Computed values

CuNiLaSi2(100) (No. 129), 4.1-Å-thick slab / DFT (r2SCAN) / mean distance to the nearest neighbour 2.425 Å / distance between the film's outermost nuclei 3.163 Å / shortest distance between two atoms 2.250 Å
SnRh8(001) (No. 139), 7.7-Å-thick slab / DFT (r2SCAN) / mean distance to the nearest neighbour 2.624 Å / distance between the film's outermost nuclei 6.141 Å / shortest distance between two atoms 2.604 Å